Relaxed structures from a DFT study of the reaction O-Ta(NMe2)4* + N2H4 → O-Ta(NMe2)3(NHNH2)* + HNMe2 (co-reactant's ligand exchange; following O-H* + Ta(NMe2)5 → O-Ta(NMe2)4* + HNMe2; the grafted Ta is bonded to one O of the surface) on α-cristobalite SiO2(101) with 4.9 single silanols per nm²

They can include metastable forms, forms that only their symmetry keeps from distorting, and reference structures, such as a clean host or a free molecule. Many lattices were held, and may come from another functional. Learned potentials proposed many of the starting structures, and made any amorphous part.

A slab (6 C, 36 H, 5 N, 64 O, 32 Si and 1 Ta atoms), relaxed in r2SCAN+rVV10 with the first 40 atoms held:
144
Lattice="12.8567 0 0 -2.0524 12.6918 0 0 0 27.5" pbc="T T F"
H 7.08 2.814 6
H 3.353 5.987 6
H -0.375 9.16 6
H 8.755 12.333 6
H 1.73 0.184 6.474
H 10.859 3.357 6.474
H 7.132 6.53 6.474
H 3.405 9.703 6.474
O 5.86 1.102 7.332
O 2.133 4.275 7.332
O 11.262 7.448 7.332
O 7.535 10.621 7.332
Si 6.589 2.542 7.355
Si 2.862 5.715 7.355
Si -0.866 8.888 7.355
Si 8.264 12.061 7.355
Si 2.254 0.294 7.843
O 9.266 0.518 7.774
Si 11.383 3.467 7.843
O 5.539 3.691 7.774
Si 7.656 6.64 7.843
O 1.812 6.864 7.774
Si 3.929 9.813 7.843
O 10.942 10.037 7.774
O 0 2.816 7.898
O 9.129 5.989 7.898
O 5.402 9.162 7.898
O 1.675 12.335 7.898
Si 5.232 0.017 8.345
O 2.383 1.84 8.29
Si 1.505 3.19 8.345
O 11.512 5.013 8.29
Si 10.634 6.363 8.345
O 7.785 8.186 8.29
Si 6.907 9.536 8.345
O 4.058 11.358 8.29
O 7.806 2.577 8.414
O 4.078 5.75 8.414
O 0.351 8.923 8.414
O 9.48 12.096 8.414
Si 9.107 1.721 8.85
O 10.409 2.678 8.865
Si 5.377 4.889 8.855
O 6.679 5.847 8.867
Si 1.649 8.069 8.86
O 2.96 9.013 8.866
Si 10.777 11.239 8.85
O -0.774 12.19 8.867
O 5.278 0.659 9.815
O 1.544 3.829 9.826
O 10.679 6.997 9.825
O 6.892 10.155 9.843
O 8.93 1.15 10.348
O 5.182 4.294 10.348
O 10.537 10.668 10.341
O 1.435 7.55 10.379
O 0.11 2.128 11.22
O 9.185 5.327 11.204
O 1.818 11.613 11.195
Si 4.617 0.359 11.25
Si 0.889 3.549 11.268
Si 9.992 6.732 11.252
O 5.503 8.489 11.321
Si 6.27 9.922 11.316
O 3.555 1.543 11.559
O -0.136 4.749 11.614
O 8.982 7.945 11.581
O 5.261 11.111 11.715
Si 9.415 1.363 11.878
Si 5.648 4.471 11.89
Si 1.903 7.718 11.922
Si 11.076 10.845 11.858
O -0.305 10.219 11.985
O 10.887 0.747 12.121
O 7.137 3.894 12.131
O 3.372 7.077 12.116
O 9.54 2.933 12.259
O 5.731 6.035 12.283
O -1.656 12.403 12.273
O 5.778 0.428 12.363
Si 12.436 1.1 12.363
O 2.045 3.544 12.401
Si 8.679 4.293 12.353
O 11.137 6.719 12.396
Si 4.919 7.423 12.394
O 2.025 9.256 12.418
O 7.466 9.927 12.411
Si 1.205 10.665 12.374
Si 3.351 2.638 12.733
Si 8.784 9.055 12.743
O 8.372 0.599 12.831
O 4.623 3.64 12.832
Si -0.389 5.87 12.754
O 10.058 10.047 12.837
Si 5.043 12.285 12.827
O 0.862 6.89 12.853
O 1.286 11.496 13.75
O -0.193 1.801 13.824
O 8.899 5.009 13.811
O 5.052 8.029 13.904
H 3.207 0.891 14.097
O 3.034 1.85 14.125
H 9.809 4.973 14.142
H 0.717 1.755 14.153
O -0.726 5.134 14.172
H 8.708 7.358 14.196
H 5.935 8.302 14.187
O 8.496 8.301 14.161
H -0.422 4.222 14.264
O 4.805 11.719 14.293
H 6.125 1.47 14.486
H 1.875 11.194 14.558
H 3.625 9.336 14.795
H 7.573 2.361 15
C 6.632 1.905 15.344
H 8.161 11.066 15.646
H 5.993 2.716 15.722
N 3.555 9.698 15.744
N 2.687 10.862 15.823
H 7.215 8.853 16.111
H 7.338 12.514 16.244
Ta 4.618 11.615 16.271
N 6.864 0.919 16.392
H 3.289 8.956 16.38
C 7.556 11.467 16.471
H 2.057 10.724 16.607
N 6.328 10.694 16.629
C 6.614 9.304 16.912
H 5.691 8.734 17.03
H 8.238 2.17 17.389
H 8.164 11.428 17.387
C 7.318 1.6 17.595
H 7.198 9.204 17.841
H 2.317 12.631 17.837
H 6.567 2.32 17.952
N 4.058 11.5 18.22
H 7.529 0.889 18.394
C 2.81 12.101 18.656
H 5.722 10.537 19.058
H 2.108 11.351 19.061
C 4.768 10.963 19.363
H 5.04 0.14 19.458
H 4.181 10.183 19.875
H 4.963 11.749 20.11

A slab (6 C, 36 H, 5 N, 64 O, 32 Si and 1 Ta atoms), relaxed in r2SCAN+rVV10 with the first 40 atoms held:
144
Lattice="12.8567 0 0 -2.0524 12.6918 0 0 0 27.5" pbc="T T F"
H 7.08 2.814 6
H 3.353 5.987 6
H -0.375 9.16 6
H 8.755 12.333 6
H 1.73 0.184 6.474
H 10.859 3.357 6.474
H 7.132 6.53 6.474
H 3.405 9.703 6.474
O 5.86 1.102 7.332
O 2.133 4.275 7.332
O 11.262 7.448 7.332
O 7.535 10.621 7.332
Si 6.589 2.542 7.355
Si 2.862 5.715 7.355
Si -0.866 8.888 7.355
Si 8.264 12.061 7.355
Si 2.254 0.294 7.843
O 9.266 0.518 7.774
Si 11.383 3.467 7.843
O 5.539 3.691 7.774
Si 7.656 6.64 7.843
O 1.812 6.864 7.774
Si 3.929 9.813 7.843
O 10.942 10.037 7.774
O 0 2.816 7.898
O 9.129 5.989 7.898
O 5.402 9.162 7.898
O 1.675 12.335 7.898
Si 5.232 0.017 8.345
O 2.383 1.84 8.29
Si 1.505 3.19 8.345
O 11.512 5.013 8.29
Si 10.634 6.363 8.345
O 7.785 8.186 8.29
Si 6.907 9.536 8.345
O 4.058 11.358 8.29
O 7.806 2.577 8.414
O 4.078 5.75 8.414
O 0.351 8.923 8.414
O 9.48 12.096 8.414
Si 9.109 1.723 8.846
O 10.407 2.681 8.863
Si 5.375 4.887 8.855
O 6.678 5.846 8.867
Si 1.651 8.073 8.865
O 2.964 9.012 8.863
Si 10.775 11.237 8.851
O -0.777 12.189 8.866
O 5.304 0.649 9.82
O 1.53 3.824 9.828
O 10.667 7.005 9.823
O 6.899 10.153 9.838
O 8.947 1.151 10.346
O 5.17 4.283 10.342
O 10.511 10.661 10.335
O 1.458 7.588 10.402
O 1.776 11.622 11.146
Si 4.586 0.356 11.233
O 0.039 2.174 11.239
O 9.131 5.375 11.198
Si 9.964 6.763 11.246
Si 0.866 3.57 11.271
O 5.465 8.523 11.332
Si 6.248 9.947 11.298
O 3.546 1.571 11.491
O -0.121 4.806 11.607
O 8.965 7.986 11.574
O 5.257 11.171 11.639
Si 9.395 1.408 11.878
Si 5.608 4.469 11.89
Si 11.049 10.859 11.851
Si 1.879 7.801 11.956
O -0.339 10.232 11.981
O 7.105 3.917 12.148
O 10.846 0.78 12.199
O 9.522 2.983 12.224
O 3.344 7.168 12.226
O -1.699 12.426 12.233
Si 8.646 4.331 12.346
O 5.673 6.041 12.256
O 5.713 0.409 12.397
Si 12.409 1.123 12.382
O 2.02 3.532 12.405
O 11.102 6.735 12.397
Si 4.913 7.452 12.421
O 7.431 9.965 12.405
Si 1.147 10.763 12.401
O 1.989 9.339 12.458
Si 3.325 2.61 12.712
Si -0.402 5.917 12.749
Si 8.748 9.091 12.737
O 8.304 0.68 12.812
O 4.589 3.631 12.832
O 10.022 10.08 12.845
Si 5.021 12.315 12.774
O 0.821 6.967 12.867
O 1.231 11.63 13.72
O -0.165 1.788 13.849
O 8.883 5.033 13.808
O 5.168 8.033 13.928
H 3.13 0.769 13.956
H 0.762 1.736 14.134
O 3.008 1.75 14.056
H 9.799 5.001 14.122
H 6.091 8.229 14.147
O 8.418 8.33 14.148
O -0.73 5.169 14.165
H 8.682 7.401 14.201
O 4.913 11.646 14.227
H -0.401 4.267 14.263
H 3.327 9.675 14.277
H 7.311 11.81 14.407
H 1.97 11.239 14.877
H 8.552 10.842 15.23
N 3.398 9.772 15.29
C 7.768 11.597 15.368
H 3.154 8.889 15.728
N 2.585 10.888 15.736
H 8.258 12.513 15.73
H 5.524 2.036 16.015
H 4.515 0.593 16.077
Ta 4.802 11.261 16.139
N 6.783 11.131 16.347
H 1.988 10.584 16.498
C 5.271 1.155 16.619
N 6.462 0.354 16.867
H 5.315 8.407 16.909
H 7.77 2.013 16.956
H 8.187 9.888 17.313
C 7.501 10.714 17.544
C 7.467 1.149 17.563
H 4.84 1.512 17.566
H 8.353 0.555 17.789
C 4.775 8.716 17.809
N 4.497 10.139 17.788
H 3.852 8.115 17.88
H 8.117 11.542 17.928
H 6.811 10.405 18.327
H 7.056 1.535 18.507
H 5.392 8.444 18.678
C 3.819 10.555 19
H 3.627 11.628 18.981
H 2.856 10.031 19.125
H 4.422 10.321 19.892

A slab (6 C, 36 H, 5 N, 64 O, 32 Si and 1 Ta atoms), relaxed in r2SCAN+rVV10 with the first 40 atoms held:
144
Lattice="12.8567 0 0 -2.0524 12.6918 0 0 0 27.5" pbc="T T F"
H 7.08 2.814 6
H 3.353 5.987 6
H -0.375 9.16 6
H 8.755 12.333 6
H 1.73 0.184 6.474
H 10.859 3.357 6.474
H 7.132 6.53 6.474
H 3.405 9.703 6.474
O 5.86 1.102 7.332
O 2.133 4.275 7.332
O 11.262 7.448 7.332
O 7.535 10.621 7.332
Si 6.589 2.542 7.355
Si 2.862 5.715 7.355
Si -0.866 8.888 7.355
Si 8.264 12.061 7.355
Si 2.254 0.294 7.843
O 9.266 0.518 7.774
Si 11.383 3.467 7.843
O 5.539 3.691 7.774
Si 7.656 6.64 7.843
O 1.812 6.864 7.774
Si 3.929 9.813 7.843
O 10.942 10.037 7.774
O 0 2.816 7.898
O 9.129 5.989 7.898
O 5.402 9.162 7.898
O 1.675 12.335 7.898
Si 5.232 0.017 8.345
O 2.383 1.84 8.29
Si 1.505 3.19 8.345
O 11.512 5.013 8.29
Si 10.634 6.363 8.345
O 7.785 8.186 8.29
Si 6.907 9.536 8.345
O 4.058 11.358 8.29
O 7.806 2.577 8.414
O 4.078 5.75 8.414
O 0.351 8.923 8.414
O 9.48 12.096 8.414
Si 9.109 1.721 8.846
Si 5.379 4.891 8.847
Si 10.77 11.236 8.848
O 10.408 2.68 8.863
O 6.679 5.851 8.865
Si 1.653 8.065 8.858
O 2.953 9.023 8.866
O -0.774 12.183 8.869
O 5.252 0.622 9.84
O 1.557 3.817 9.834
O 10.682 7.014 9.818
O 6.885 10.19 9.827
O 8.945 1.14 10.339
O 5.205 4.284 10.333
O 10.469 10.657 10.323
O 1.498 7.485 10.362
O 0.169 2.1 11.24
O 9.23 5.323 11.194
Si 4.625 0.399 11.31
Si 0.918 3.536 11.285
Si 10.017 6.736 11.254
O 5.479 8.545 11.287
Si 6.268 9.964 11.301
O 1.756 11.693 11.333
O 3.624 1.631 11.626
O -0.124 4.725 11.626
O 8.986 7.924 11.605
O 5.268 11.147 11.737
O -0.335 10.129 11.83
Si 11.058 10.797 11.821
Si 9.464 1.36 11.855
Si 5.714 4.515 11.851
Si 1.955 7.689 11.906
O 10.93 0.728 12.084
O 7.183 3.896 12.102
O 9.598 2.93 12.224
O 5.834 6.09 12.176
O 3.434 7.097 12.193
O -1.625 12.346 12.247
Si 8.73 4.283 12.337
O 2.039 9.252 12.305
Si 1.126 10.595 12.347
O 5.799 0.449 12.415
Si 12.482 1.052 12.358
O 2.061 3.563 12.434
O 11.176 6.73 12.383
Si 4.994 7.451 12.378
O 7.479 9.951 12.374
Si -0.359 5.869 12.748
Si 8.767 9.057 12.741
O 8.416 0.624 12.819
Si 3.416 2.744 12.782
O 4.668 3.773 12.832
O 0.909 6.869 12.836
O 10.069 10.011 12.841
Si 5.082 12.32 12.858
O -0.153 1.714 13.834
O 8.942 4.977 13.803
O 1.044 11.205 13.838
O 5.288 8.026 13.884
H 9.849 4.938 14.14
H 6.233 8.158 14.079
H 0.735 1.609 14.203
O 3.163 2.065 14.236
O -0.715 5.167 14.178
O 8.377 8.33 14.154
H -0.332 4.296 14.339
H 8.719 7.436 14.286
H 3.335 9.991 14.269
O 4.918 11.785 14.346
H 1.486 10.666 14.543
H 3.857 1.492 14.603
H 6.069 2.668 14.702
H 7.368 1.461 14.78
N 2.979 10.138 15.213
C 6.607 1.974 15.362
H 4.484 8.798 15.494
N 5.698 1.035 16.027
H 7.128 2.589 16.114
N 3.927 9.441 16.059
Ta 4.024 11.717 16.139
H 0.987 11.839 16.304
H 4.456 2.681 16.503
H 6.345 9.681 16.688
H 3.434 8.935 16.786
H 7.615 10.911 16.765
C 4.904 1.8 16.984
C 6.683 10.561 17.233
N 5.68 11.605 17.209
C 1.214 11.505 17.319
H 9.104 0.515 17.433
H 4.106 1.197 17.412
H 0.804 10.49 17.439
N 2.641 11.537 17.583
H 5.53 2.177 17.811
C 8.207 0.097 17.914
H 7.44 0.873 17.946
H 0.671 12.16 18.016
H 6.921 10.263 18.265
C 2.905 11.363 18.999
H 6.422 12.533 18.95
H 3.979 11.322 19.188
H 2.452 10.431 19.373
H 2.475 12.187 19.59

A slab (6 C, 36 H, 5 N, 64 O, 32 Si and 1 Ta atoms), relaxed in r2SCAN+rVV10 with the first 40 atoms held:
144
Lattice="12.8567 0 0 -2.0524 12.6918 0 0 0 27.5" pbc="T T F"
H 7.08 2.814 6
H 3.353 5.987 6
H -0.375 9.16 6
H 8.755 12.333 6
H 1.73 0.184 6.474
H 10.859 3.357 6.474
H 7.132 6.53 6.474
H 3.405 9.703 6.474
O 5.86 1.102 7.332
O 2.133 4.275 7.332
O 11.262 7.448 7.332
O 7.535 10.621 7.332
Si 6.589 2.542 7.355
Si 2.862 5.715 7.355
Si -0.866 8.888 7.355
Si 8.264 12.061 7.355
Si 2.254 0.294 7.843
O 9.266 0.518 7.774
Si 11.383 3.467 7.843
O 5.539 3.691 7.774
Si 7.656 6.64 7.843
O 1.812 6.864 7.774
Si 3.929 9.813 7.843
O 10.942 10.037 7.774
O 0 2.816 7.898
O 9.129 5.989 7.898
O 5.402 9.162 7.898
O 1.675 12.335 7.898
Si 5.232 0.017 8.345
O 2.383 1.84 8.29
Si 1.505 3.19 8.345
O 11.512 5.013 8.29
Si 10.634 6.363 8.345
O 7.785 8.186 8.29
Si 6.907 9.536 8.345
O 4.058 11.358 8.29
O 7.806 2.577 8.414
O 4.078 5.75 8.414
O 0.351 8.923 8.414
O 9.48 12.096 8.414
Si 9.107 1.721 8.85
O 10.409 2.678 8.865
Si 5.377 4.889 8.855
O 6.679 5.847 8.868
Si 1.65 8.07 8.859
O 2.96 9.014 8.867
Si 10.777 11.239 8.85
O -0.774 12.19 8.868
O 5.278 0.658 9.815
O 1.544 3.827 9.827
O 10.681 6.997 9.825
O 6.893 10.154 9.844
O 8.931 1.149 10.349
O 5.181 4.296 10.348
O 10.538 10.667 10.341
O 1.434 7.551 10.378
O 0.107 2.129 11.223
O 9.184 5.327 11.202
O 1.816 11.614 11.197
Si 4.616 0.359 11.25
Si 0.888 3.549 11.268
Si 9.992 6.732 11.251
O 5.5 8.489 11.321
Si 6.269 9.921 11.316
O 3.554 1.544 11.558
O -0.136 4.75 11.614
O 8.982 7.945 11.577
O 5.262 11.112 11.715
Si 9.414 1.364 11.879
Si 5.646 4.472 11.89
Si 1.902 7.719 11.921
Si 11.076 10.844 11.858
O -0.306 10.219 11.989
O 10.885 0.748 12.129
O 7.135 3.896 12.131
O 3.37 7.076 12.115
O 9.538 2.934 12.26
O 5.729 6.036 12.286
O -1.658 12.403 12.272
O 5.776 0.429 12.364
Si 12.435 1.099 12.366
O 2.043 3.542 12.403
Si 8.678 4.295 12.352
O 11.135 6.718 12.397
Si 4.916 7.424 12.394
O 2.025 9.257 12.418
O 7.463 9.923 12.413
Si 1.204 10.666 12.377
Si 3.35 2.638 12.734
Si 8.784 9.053 12.742
O 8.369 0.601 12.831
O 4.622 3.641 12.832
Si -0.389 5.872 12.754
O 10.056 10.048 12.836
Si 5.041 12.286 12.826
O 0.86 6.893 12.853
O -0.189 1.796 13.829
O 8.898 5.012 13.808
O 1.288 11.495 13.753
O 5.045 8.032 13.904
H 3.21 0.89 14.097
O 3.035 1.848 14.125
H 9.808 4.978 14.14
H 0.725 1.756 14.151
O -0.725 5.136 14.172
H 8.703 7.349 14.186
H 5.924 8.312 14.188
O 8.505 8.295 14.158
H -0.42 4.224 14.263
O 4.805 11.719 14.292
H 6.114 1.471 14.506
H 1.879 11.193 14.562
H 3.624 9.33 14.803
H 7.555 2.375 15.019
C 6.621 1.907 15.364
H 8.156 11.062 15.612
H 5.975 2.709 15.75
N 3.556 9.697 15.75
N 2.693 10.867 15.822
H 7.217 8.848 16.086
H 7.339 12.507 16.229
Ta 4.626 11.615 16.27
N 6.868 0.918 16.405
H 3.285 8.96 16.391
C 7.561 11.459 16.447
H 2.063 10.737 16.609
N 6.335 10.688 16.616
C 6.621 9.297 16.892
H 5.699 8.727 17.014
H 8.253 2.162 17.394
H 8.181 11.416 17.355
C 7.335 1.592 17.606
H 7.212 9.193 17.816
H 2.365 12.668 17.855
H 6.587 2.311 17.974
N 4.078 11.49 18.221
H 7.552 0.877 18.4
C 2.839 12.104 18.664
H 5.718 10.473 19.041
H 2.117 11.358 19.038
C 4.767 10.902 19.351
H 5.075 0.115 19.491
H 4.164 10.112 19.828
H 4.965 11.657 20.129

A slab (6 C, 36 H, 5 N, 64 O, 32 Si and 1 Ta atoms), relaxed in r2SCAN+rVV10 with the first 40 atoms held:
144
Lattice="12.8567 0 0 -2.0524 12.6918 0 0 0 27.5" pbc="T T F"
H 7.08 2.814 6
H 3.353 5.987 6
H -0.375 9.16 6
H 8.755 12.333 6
H 1.73 0.184 6.474
H 10.859 3.357 6.474
H 7.132 6.53 6.474
H 3.405 9.703 6.474
O 5.86 1.102 7.332
O 2.133 4.275 7.332
O 11.262 7.448 7.332
O 7.535 10.621 7.332
Si 6.589 2.542 7.355
Si 2.862 5.715 7.355
Si -0.866 8.888 7.355
Si 8.264 12.061 7.355
Si 2.254 0.294 7.843
O 9.266 0.518 7.774
Si 11.383 3.467 7.843
O 5.539 3.691 7.774
Si 7.656 6.64 7.843
O 1.812 6.864 7.774
Si 3.929 9.813 7.843
O 10.942 10.037 7.774
O 0 2.816 7.898
O 9.129 5.989 7.898
O 5.402 9.162 7.898
O 1.675 12.335 7.898
Si 5.232 0.017 8.345
O 2.383 1.84 8.29
Si 1.505 3.19 8.345
O 11.512 5.013 8.29
Si 10.634 6.363 8.345
O 7.785 8.186 8.29
Si 6.907 9.536 8.345
O 4.058 11.358 8.29
O 7.806 2.577 8.414
O 4.078 5.75 8.414
O 0.351 8.923 8.414
O 9.48 12.096 8.414
Si 9.113 1.724 8.847
Si 10.777 11.238 8.85
O 10.41 2.682 8.865
Si 5.377 4.891 8.859
O 6.68 5.847 8.865
Si 1.646 8.062 8.853
O 2.952 9.018 8.868
O -0.771 12.189 8.868
O 1.534 3.883 9.79
O 10.698 7.023 9.811
O 6.922 10.148 9.844
O 5.211 0.609 9.857
O 1.422 7.464 10.336
O 10.534 10.675 10.342
O 8.969 1.157 10.353
O 5.203 4.31 10.362
O 0.221 2.132 11.217
Si 0.908 3.599 11.238
O 9.195 5.374 11.178
Si 10.011 6.772 11.238
O 5.457 8.547 11.331
Si 6.291 9.934 11.314
Si 4.631 0.406 11.353
O 1.815 11.677 11.46
O -0.188 4.734 11.589
O 9.004 7.986 11.561
O 3.626 1.614 11.737
O 5.34 11.187 11.673
Si 9.493 1.415 11.864
Si 5.691 4.536 11.894
Si 1.927 7.635 11.866
Si 11.084 10.847 11.855
O 3.396 6.994 12.036
O -0.318 10.169 11.966
O 10.964 0.813 12.13
O 7.173 3.93 12.136
O 9.593 2.989 12.222
O 2.105 3.712 12.306
Si 8.717 4.339 12.332
O 5.807 6.106 12.25
O 2.057 9.19 12.267
O -1.607 12.402 12.263
O 5.853 0.46 12.423
Si 12.529 1.123 12.368
O 11.151 6.748 12.386
Si 4.904 7.444 12.389
O 7.462 9.907 12.435
Si 1.182 10.54 12.436
Si -0.395 5.864 12.733
O 8.451 0.672 12.841
Si 3.354 2.81 12.811
O 0.888 6.839 12.827
Si 8.806 9.061 12.756
O 10.048 10.092 12.844
Si 5.153 12.327 12.808
O 4.676 3.752 12.883
O -0.075 1.826 13.82
O 8.955 5.041 13.793
O 4.938 8.026 13.901
O 1.12 11.011 13.979
H 0.866 1.906 14.076
H 9.879 5.035 14.094
O -0.763 5.129 14.146
O 2.833 2.269 14.23
H 8.696 7.324 14.155
O 8.598 8.286 14.168
H 5.735 8.474 14.203
H -0.416 4.234 14.262
O 5.006 11.705 14.277
H 4.944 0.241 14.371
H 1.932 11.312 14.441
H 7.534 2.841 14.721
H 3.264 1.646 14.922
H 6.803 10.406 14.868
H 9.703 1.718 15.186
N 2.884 12.666 15.353
H 6.134 2.449 15.735
C 7.223 2.545 15.73
C 6.89 10.097 15.908
N 3.785 0.583 15.951
H 6.655 9.026 15.994
N 7.864 1.292 16.125
Ta 4.779 12.338 16.138
H 1.002 12.571 16.065
C 9.315 1.414 16.168
H 7.941 10.204 16.211
H 9.77 0.461 16.441
H 7.504 3.351 16.42
N 6.025 10.893 16.77
H 4.047 0.904 16.879
H 9.613 2.175 16.901
H 2.625 10.785 17.459
N 3.851 12.437 17.919
C 6.133 10.38 18.128
H 5.782 9.339 18.189
C 2.863 11.444 18.3
H 7.184 10.383 18.449
H 1.927 11.91 18.644
H 6.894 1.426 18.694
H 5.559 10.987 18.826
C 6.165 0.676 19.002
H 3.23 10.816 19.126
H 5.243 1.189 19.318
H 6.558 0.156 19.889
